DFT results

TaNbO5 (Cm) by DFT-LDA (remark: doubtful: it includes the strain energy of another functional's geometry) → energy per atom referenced to the C2/m-ordered phase with 0% unlike pairs 1.188 meV per atom